Mn_Ru at the Σ3 (111)[1-10] STGB in CsCl-type RuAl, substituting for Ru 1.2 Å from the boundary plane, one solute atom per 0.62 nm²
functional: r²SCAN
remark: not checked against measurements
segregation energy relative to a substitutional site in bulk RuAl (negative = favorable segregation): -0.05 eV